Calculated properties

Compound & Case & Functional & Remark & Log10 of the permeability in mol/(m s Pa) (that cell's, dilute gas, 200 °C) & Log10 of the permeability in mol/(m s Pa) (that cell's, dilute gas, 400 °C) \\
\hline
a-Na2Si2O5 & one H2O molecule, at one cell's bottleneck, in a ring of 1 Na, 5 Si and 6 O atoms, centred 2.21 Å from the nearest atom of the undisturbed glass, closest contact H to O 1.58 Å & transition-state theory on r2SCAN+rVV10 & not checked against measurements; a learned potential made the glass; for the intact gas, which may also react with the glass; a lower path may be missing; uncertain by an order of magnitude or more; a real film may be far more permeable & -17.5 & -17.1 \\